compound, space group, functional, volume [Å³ per atom]
Ni5S7O, "Cm, monoclinic", PBEsol, 14.3
SrSbO3, "C2/m, monoclinic", HSE06, 14.3
MgBe2Zn2S5, "R3m, rhombohedral", r²SCAN, 18.1
VCrFeSi, "F-43m, cubic", SevenNet-0 (machine-learned potential), 11.4
In3AlP2SbAs, "Cm, monoclinic", r²SCAN, 27.1
TaNb2W2Mo, "Amm2, orthorhombic", r²SCAN+SOC, 16.8
SrCaPd6Ga, Cm, PBEsol, 18.1
Cu4SiGe, Imma, PBEsol, 13.1